Formula & Space group & System & Theory & Remark & Huang-Rhys parameter for charge state 0, from the relaxed geometry of charge state -1 & Effective phonon frequency ħΩ for charge state 0 in the 0/-1 configuration coordinate diagram [meV] & Huang-Rhys parameter for charge state -1, from the relaxed geometry of charge state 0 & Effective phonon frequency ħΩ for charge state -1 in the 0/-1 configuration coordinate diagram [meV] & Emission FWHM at 0 K for electron capture in charge state 0 [eV] & FWHM at 0 K of the luminescence from hole capture by a centre of charge -1 [eV] \\
\hline
alpha-quartz SiO2 & P3221 & F on O's site next to Hf on Si's site, net spin 1 μB at charge 0 and 0 μB at charge -1, in a metastable form at charge -1 & HISS & it has rearranged away from the named sites; one charge is never the lowest (negative U); one vibration describes it poorly; such values missed their lab check & 65 & 26 & 70 & 27 & 0.68 & 0.63 \\